DFT results

AlZnY₂ [P4/mmm] / DFT-PBEsol / calculated band gap 0.00 eV